1:2 ordered perovskite Ba3NiNb2O9 by r2SCAN+U shifted to the HSE06 gap => refractive index at 589 nm (across c) 2.22, refractive index at 589 nm (along c) 2.20
Tl2TiTe3O12 (C2) by r2SCAN shifted to the HSE06 gap => refractive index at 589 nm (at 55° from c) 2.06, refractive index at 589 nm (along b) 2.06, refractive index at 589 nm (at 20° from a) 2.14
Na3CuTi2S6 (C2/m, No. 12) by r2SCAN shifted to the HSE06 gap => refractive index at 589 nm (along b) 2.57, refractive index at 589 nm (nearly perpendicular to the ab plane) 2.56, refractive index at 589 nm (at 8° from a) 2.79
MnPdPtO6 (P-31c, No. 163) by r2SCAN shifted to the HSE06 gap => refractive index at 589 nm (across c) 3.74, refractive index at 589 nm (along c) 3.40
NaCrTiS4 (Cm, No. 8) by r2SCAN shifted to the HSE06 gap => refractive index at 589 nm (along b) 2.24, refractive index at 589 nm (nearly perpendicular to the bc plane) 2.77, refractive index at 589 nm (at 3° from c) 3.75
C8H3BrO4Zn (P21/c, No. 14) by r2SCAN+rVV10 shifted to the HSE06 gap => refractive index at 589 nm (at 33° from a) 1.70, refractive index at 589 nm (along b) 1.89, refractive index at 589 nm (at 40° from c) 2.07
AgNiScF6 (P-31c, No. 163) by r2SCAN+U shifted to the HSE06 gap => refractive index at 589 nm (across c) 1.55, refractive index at 589 nm (along c) 1.53
C5H4BaN2O5 (P-1, No. 2) by r2SCAN+rVV10 shifted to the HSE06 gap => refractive index at 589 nm (at 10° from a) 1.60, refractive index at 589 nm (at 35° from b) 1.87, refractive index at 589 nm (at 49° from c) 1.89
CaBiF5 (P21/c, No. 14) by r2SCAN shifted to the HSE06 gap + SOC => refractive index at 589 nm (at 14° from a) 1.65, refractive index at 589 nm (along b) 1.71, refractive index at 589 nm (at 16° from c) 1.71
Ra3HgTa2O9 (P-3m1, No. 164) by r2SCAN shifted to the HSE06 gap => refractive index at 589 nm (across c) 2.15, refractive index at 589 nm (along c) 2.14
Cs5AgO2Te (P4/mmm, No. 123) by r2SCAN+rVV10 shifted to the HSE06 gap => refractive index at 589 nm (across c) 1.95, refractive index at 589 nm (along c) 2.04
CrTa2O5N (C2/m, No. 12) by r2SCAN+U shifted to the HSE06 gap => refractive index at 589 nm (along b) 2.26, refractive index at 589 nm (at 30° from c) 2.52, refractive index at 589 nm (at 30° from a) 2.66
C6H19N4O7P (P21, No. 4) by r2SCAN+rVV10 shifted to the HSE06 gap => refractive index at 589 nm (at 24° from c) 1.54, refractive index at 589 nm (along b) 1.60, refractive index at 589 nm (at 31° from a) 1.64
LiCa2NpO6 (R3, No. 146) by r2SCAN shifted to the HSE06 gap => refractive index at 589 nm (across c) 2.09, refractive index at 589 nm (along c) 2.05
KHgNiCl6 (C2, No. 5) by r2SCAN+U+rVV10 shifted to the HSE06 gap => refractive index at 589 nm (at 13° from a) 1.69, refractive index at 589 nm (at 16° from c) 1.90, refractive index at 589 nm (along b) 2.30
K3PuO4 (Cmmm, No. 65) by r2SCAN shifted to the HSE06 gap => refractive index at 589 nm (along a) 1.72, refractive index at 589 nm (along b) 1.93, refractive index at 589 nm (along c) 1.84
K2V2O5 (C2/m) by r2SCAN+U shifted to the HSE06 gap => refractive index at 589 nm (along b) 1.92, refractive index at 589 nm (nearly perpendicular to the bc plane) 1.94, refractive index at 589 nm (at 9° from c) 2.00
Tl2TiO3 (Pnma, No. 62) by r2SCAN shifted to the HSE06 gap => refractive index at 589 nm (along a) 2.37, refractive index at 589 nm (along b) 2.35, refractive index at 589 nm (along c) 2.46
HgCd3Br8 (R-3m, No. 166) by r2SCAN+rVV10 shifted to the HSE06 gap => refractive index at 589 nm (across c) 2.12, refractive index at 589 nm (along c) 2.09
CrTa2O6 (P-1, No. 2) by r2SCAN+U shifted to the HSE06 gap => refractive index at 589 nm (at 12° from b) 1.11, refractive index at 589 nm (at 13° from a) 1.14, refractive index at 589 nm (perpendicular to the ab plane) 2.69
Rb2Cu(H2P2O7)2·2H2O (P-1) by r2SCAN shifted to the HSE06 gap => refractive index at 589 nm (at 41° from b) 1.47, refractive index at 589 nm (at 32° from a) 1.47, refractive index at 589 nm (at 34° from c) 1.51
VF3 (C2/c, No. 15) by r2SCAN+U shifted to the HSE06 gap => refractive index at 589 nm (nearly perpendicular to the bc plane) 1.59, refractive index at 589 nm (along b) 1.67, refractive index at 589 nm (at 4° from c) 1.70; vs measured: VF3 (R-3c): refractive index 1.536 (at 589 nm, in the basal plane)
Tl3PaSn2S6 (C2/m, No. 12) by r2SCAN+rVV10 shifted to the HSE06 gap => refractive index at 589 nm (nearly perpendicular to the ab plane) 3.41, refractive index at 589 nm (along b) 3.69, refractive index at 589 nm (at 4° from a) 3.69
CeCoPa2O8 (P2/m, No. 10) by r2SCAN+U shifted to the HSE06 gap => refractive index at 589 nm (along a) 2.35, refractive index at 589 nm (along b) 2.37, refractive index at 589 nm (perpendicular to the ab plane) 2.42